Calculated properties

r2SCAN run on B2 TiRu (Pm-3m), +1% biaxial strain parallel to (001) finished: basal-plane ρλ = 16.92 10⁻¹⁶ Ω m², ρλ along the c-axis = 16.34 10⁻¹⁶ Ω m², energy difference ΔE with respect to the unstrained lattice = 4.376 meV per atom, mean in-plane stress σ_∥ (positive = tensile) = 4.844 GPa
PW91 run on In2PSb (R-3m) finished: basal-plane ρλ = 10.75 10⁻¹⁶ Ω m², ρλ along the c-axis = 12.49 10⁻¹⁶ Ω m²
WC run on beta-Sn (I41/amd), +0.8% biaxial strain in the (001) plane finished: basal-plane ρλ = 7.996 10⁻¹⁶ Ω m², ρλ along the c-axis = 9.286 10⁻¹⁶ Ω m², mean in-plane stress σ_∥ (positive = tensile) = 0.701 GPa
PBEsol run on hcp Sc (P63/mmc), at 1.5 GPa finished: basal-plane ρλ = 13.30 10⁻¹⁶ Ω m², ρλ along the c-axis = 4.935 10⁻¹⁶ Ω m²
PBEsol run on rock salt tantalum carbide, -0.8% biaxial strain parallel to (001) finished: basal-plane ρλ = 6.772 10⁻¹⁶ Ω m², ρλ along the c-axis = 6.915 10⁻¹⁶ Ω m², energy difference ΔE with respect to the unstrained lattice = 3.595 meV per atom, mean in-plane stress σ_∥ (positive = tensile) = -6.897 GPa
PBEsol run on trigonal NbVB (P3m1) finished: basal-plane ρλ = 7.712 10⁻¹⁶ Ω m², ρλ along the c-axis = 13.77 10⁻¹⁶ Ω m²
PBE run on hexagonal close-packed calcium, unrelaxed symmetry: Cmcm finished: basal-plane ρλ = 27.06 10⁻¹⁶ Ω m², ρλ along the c-axis = 16.31 10⁻¹⁶ Ω m²
RPBE run on hcp Mg (P63/mmc) finished: basal-plane ρλ = 9.947 10⁻¹⁶ Ω m², ρλ along the c-axis = 8.954 10⁻¹⁶ Ω m²